Calculated properties

r²SCAN gives zinc-blende SiGe in F-43m (remark: doubtful: it includes the strain energy of another functional's geometry) a ΔE relative to Pm of 7.00 meV/atom.
GFN1-xTB (tight binding) gives ordered Si$_{0.5}$Sn$_{0.5}$ in F$\bar{4}$3m, cubic a ΔE relative to Pm of 177.8 meV/atom.